optB88-vdW//r2SCAN+rVV10 run on amorphous SiO2 surface bearing 4.1 OH groups per nm², H2O adsorbed on a full inhibitor layer of HCOOH (bound by HCOOH + OH* → CHO2* + H2O; 4.1 per nm²), 1.45 nm² surface unit cell (remark: r2SCAN+rVV10 missed its lab check on layers' densities and losses; one patch of a glass that a learned potential made; the reference surface relaxed to a lower form; the slab has a lower form) finished: molecular adsorption energy (negative if bound) = -0.58 eV